Calculated properties

Task: estimate the LAK result for Ti5HfO6 (P-6, #174) (remark: doubtful: it includes the strain energy of another functional's geometry).
Answer: heat of formation -2.7 eV per atom

Task: estimate the MACE-MPA-0 (machine-learned potential) result for PaLaBa2O6 (Fm-3m, #225).
Answer: heat of formation -3.4 eV per atom

Q: What does PBE give for TaSiC2 (P3m1, #156)?
A: The heat of formation is 0.1 eV per atom.

Task: estimate the PET-MAD-S 1.6+D3(BJ) (machine-learned potential) result for AlB3N4 (Imm2, #44).
Answer: heat of formation -1.0 eV per atom

Q: What does PET-OMat-S+D3(BJ) (machine-learned potential) give for ZnSrCs2Br6 (I4/m, #87)?
A: The heat of formation is -1.9 eV per atom.

Q: What does LDA give for TiWS2Se2 (P3m1, #156) (remark: doubtful: it includes the strain energy of another functional's geometry)?
A: The heat of formation is -1.0 eV per atom.

Q: What does PBE give for NiYO3 (R-3c, #167) (remark: doubtful: it includes the strain energy of another functional's geometry)?
A: The heat of formation is -2.1 eV per atom.

Task: estimate the r2SCAN result for Sc2AlLaO6 (P-3m1, #164).
Answer: heat of formation -3.3 eV per atom

Q: What does PBE give for ZrY2O5 (C2/c, #15)?
A: The heat of formation is -3.6 eV per atom.

Task: estimate the PET-OMat-S (machine-learned potential) result for Ni2InSb (Pmma).
Answer: heat of formation -0.2 eV per atom

Q: What does PBE give for HfZrPt6B (P4mm)?
A: The heat of formation is -0.9 eV per atom.

Q: What does SevenNet-0 (machine-learned potential) give for a two-dimensional structure of TiTaS2Se2?
A: The heat of formation is -1.1 eV per atom.

Q: What does PBE give for beta-SnCsI3?
A: The heat of formation is -1.1 eV per atom.

Q: What does SevenNet-0 (machine-learned potential) give for CoPtGeSi (Pmc21, #26)?
A: The heat of formation is -0.5 eV per atom.

Task: estimate the PBEsol result for NiPdCo2Ge4 (Pm, #6).
Answer: heat of formation -0.4 eV per atom

Q: What does LDA give for P2Te (P4/nmm, #129) (remark: doubtful: it includes the strain energy of another functional's geometry)?
A: The heat of formation is 0.1 eV per atom.